First-principles data

HSE06 hybrid DFT predicts that H_i near the SiO₂/Si₀.₇₅Ge₀.₂₅(110) interface, Si₀.₇₅Ge₀.₂₅ strained to Si (0.6 Å deep in Si₀.₇₅Ge₀.₂₅ from interface 2, bonded to 2 Si in the +1 charge state and to 1 Si in the -1 state) (remark: one site in one model) has a total spin magnetisation in charge state -1 of 0.00 Bohr magnetons, a nearest-neighbor distance of the H atom, to Si, charge state -1 of 1.515 angstrom and an IAO charge of the H atom, charge state -1 of -0.16 e.